Calculated properties

Formula; Symmetry; System; Method; Remark; Result
HfRh31; Pm-3m, cubic; -; r²SCAN; -; magnetization M 0.00 μ_B/atom
Hf3Fe8Al; R3m; (0001) surface; RPBE; -; "H adsorption energy (RPBE) -0.68 eV; *CH3 adsorption energy ΔE from RPBE 0.17 eV; energy of adsorption of H minus that of CH3 using the Hammer–Hansen–Nørskov revised PBE (RPBE) functional -0.85 eV"
Rb5NdO4; Pbca, orthorhombic; -; HSE06; 4f levels left out; computed electronic band gap 2.99 eV
MgBe2N2; P-3m1, trigonal; -; TASK; -; computed TASK lowest direct band gap minus fundamental band gap 1.36 eV
Ba5(BO3)3(CN); C2221, orthorhombic; (1 1 0) facet; r²SCAN; -; E_surf 0.69 J/m2
BaCu10P4; C2/m, monoclinic; interstitial C; r²SCAN; -; "binding energy of an extra carbon atom to the host lattice -2.52 eV; relaxation volume of one C interstitial 14.6 Å^3; ΔM_tot of the cell on adding one C atom 0.00 μ_B"
Sm2CoGa8; P4/mmm; -; r²SCAN; -; average volume per atom 18.3 Å^3/atom
ZrTa2C2; R-3m, rhombohedral; -; r²SCAN; -; computed electronic band gap 0.00 eV